Simulation summary

DFT-r2SCAN gives Hf4IrRhCo2 (Amm2, No. 38) a near-Fermi-level density of states (DOS, window half-width ≈ 0.2 eV) of 0.422 states/eV per atom. DFT-PBEsol predicts that Ni2SSe (P-4m2, No. 115) has a volume of 16.7 Å³/atom. PET-OMAD-S (machine-learned potential) predicts that Na2HgSnSSe3 (Cm, No. 8) has a volume of 26.7 Å³/atom. DFT-r2SCAN predicts that NaBeAs (P4/nmm, No. 129) has a calculated Eg (direct) of 1.834 eV. BLYP gives CsCl-type MgLa a ν_VRH of 0.250. DFT-r2SCAN gives V2Mn3Al (P4/mmm, No. 123) (remark: doubtful) a near-Fermi-level density of states (DOS, window half-width ≈ 0.2 eV) of 0.440 states/eV per atom, a spin polarization P close to the Fermi level of 24.34 % and a largest atomic spin magnetic moment of 3.202 μB. GAM predicts that InGaAl3Sb5 (Cm, No. 8) (ε_biax = +0.8% in the (001) plane) has an energy difference ΔE with respect to the unstrained lattice of 0.836 meV/atom and a half-trace of the in-plane stress tensor (compression negative) of 0.581 GPa. rev-vdW-DF2 gives Sr2SnI6 (R-3m, No. 166) an electron effective mass of 0.40 m₀. vdW-DF-cx gives Ta2Ni12Si7 (P-3, No. 147) (remark: doubtful: it includes the strain energy of another functional's geometry) an E_f of -0.52 eV atom⁻¹. DFT (LDA) gives ScSiO (R-3m, No. 166) a volume of 14.0 Å³/atom. DFT-r2SCAN predicts that MgV5O12 (C2, No. 5) (uniaxial strain ε = +1% along [100]) has a volume of 13.3 Å³/atom. DFT-PBEsol predicts that Co7In (Fm-3m, No. 225) has a largest atomic spin magnetic moment of 1.650 μB. PBEsol+DMFT gives Nb4W (I4/m, No. 87) a maximum long-time d-shell magnetic moment in the paramagnetic phase of 0.108 μB, a largest instantaneous d-shell moment m_inst of 1.732 μB and an effective mass enhancement of 1.093. DFT-PBEsol predicts that FePt3 (I4/mmm, No. 139) (ε_biax = -1.5% in the (001) plane) has a half-trace of the in-plane stress tensor (compression negative) of -4.936 GPa. DFT-r2SCAN predicts that CaInI3 (R3m, No. 160) has a G_Hill of 6.92 GPa, a Hill Young's modulus EH of 17.83 GPa, an elastic constant C11 of 23.77 GPa, an elastic constant C12 of 9.15 GPa and an elastic constant C13 of 10.21 GPa. DFT-r2SCAN gives Ni6Ga2Al (C2/m, No. 12) a volume of 11.4 Å³/atom.